With LDA, we obtain for Ga_Cu in CaCu2O3 [#59] (1/16 substitution) a density of states within about 0.4 eV of the Fermi level of 0.299 states/eV per atom.
With HSE06, we obtain for the (11-20) surface of La6RhCo2 [P-31m] (13.9 Å film) a density of states within about 0.2 eV of the Fermi level of 0.784 states/eV per atom.